DFT results

## Pd₆SnTe₂ (space group No. 189)
PBEsol results
C33: 145.9 GPa
C44: 24.17 GPa
Voigt-Reuss-Hill Poisson ratio ν_VRH: 0.410
vL (polycrystal): 4.082 km s⁻¹
polycrystalline transverse sound velocity: 1.595 km s⁻¹
Debye temperature ΘD from the average sound velocity: 208.6 K

## Nb₄CuGaC₂ (space group No. 187)
PBEsol results
C33: 288.5 GPa
C44: 110.9 GPa
Voigt-Reuss-Hill Poisson ratio ν_VRH: 0.276
vL (polycrystal): 6.486 km s⁻¹
polycrystalline transverse sound velocity: 3.606 km s⁻¹
Debye temperature ΘD from the average sound velocity: 497.1 K

## TaW₂MoP₄ (space group No. 187)
PBEsol results
C33: 502.3 GPa
C44: 198.9 GPa
Voigt-Reuss-Hill Poisson ratio ν_VRH: 0.252
vL (polycrystal): 6.277 km s⁻¹
polycrystalline transverse sound velocity: 3.616 km s⁻¹
Debye temperature ΘD from the average sound velocity: 490.2 K

## Mg₂Y₃Ag (space group No. 123)
PBEsol results
C33: 61.52 GPa
C44: 34.63 GPa
Voigt-Reuss-Hill Poisson ratio ν_VRH: 0.293
vL (polycrystal): 4.246 km s⁻¹
polycrystalline transverse sound velocity: 2.298 km s⁻¹
Debye temperature ΘD from the average sound velocity: 260.4 K

## FeAlGe (space group No. 131)
PBEsol results
C33: 351.7 GPa
C44: 74.52 GPa
Voigt-Reuss-Hill Poisson ratio ν_VRH: 0.258

## YNiAl₄Ge₂ (space group No. 166)
PBEsol results
C33: 164.9 GPa
C44: 61.43 GPa
Voigt-Reuss-Hill Poisson ratio ν_VRH: 0.237
vL (polycrystal): 6.135 km s⁻¹
polycrystalline transverse sound velocity: 3.602 km s⁻¹
Debye temperature ΘD from the average sound velocity: 452.0 K

## Ti2Pt3Cu3 (space group R32)
PBEsol results
C33: 312.9 GPa
C44: 61.03 GPa
Voigt-Reuss-Hill Poisson ratio ν_VRH: 0.350
vL (polycrystal): 4.555 km s⁻¹
polycrystalline transverse sound velocity: 2.189 km s⁻¹
Debye temperature ΘD from the average sound velocity: 303.7 K

## Sc₅ZrAu₄ (space group No. 123)
PBEsol results
C33: 132.6 GPa
C44: 57.69 GPa
Voigt-Reuss-Hill Poisson ratio ν_VRH: 0.316
vL (polycrystal): 4.136 km s⁻¹
polycrystalline transverse sound velocity: 2.143 km s⁻¹
Debye temperature ΘD from the average sound velocity: 264.8 K

## W₆Mo (space group No. 139)
PBEsol results
C33: 537.3 GPa
C44: 141.9 GPa
Voigt-Reuss-Hill Poisson ratio ν_VRH: 0.296
vL (polycrystal): 5.336 km s⁻¹
polycrystalline transverse sound velocity: 2.873 km s⁻¹
Debye temperature ΘD from the average sound velocity: 381.8 K

## Mg₂Rh₅AlB₂ (space group No. 127)
PBEsol results
C33: 406.7 GPa
C44: 95.93 GPa
Voigt-Reuss-Hill Poisson ratio ν_VRH: 0.277

## Pt₂Ag₃ (space group No. 166)
PBEsol results
C33: 267.8 GPa
C44: 35.50 GPa
Voigt-Reuss-Hill Poisson ratio ν_VRH: 0.355
vL (polycrystal): 4.152 km s⁻¹
polycrystalline transverse sound velocity: 1.969 km s⁻¹
Debye temperature ΘD from the average sound velocity: 263.0 K

## NiCuAl₃ (space group No. 160)
PBEsol results
C33: 285.5 GPa
C44: 64.08 GPa
Voigt-Reuss-Hill Poisson ratio ν_VRH: 0.294
vL (polycrystal): 6.291 km s⁻¹
polycrystalline transverse sound velocity: 3.396 km s⁻¹
Debye temperature ΘD from the average sound velocity: 475.0 K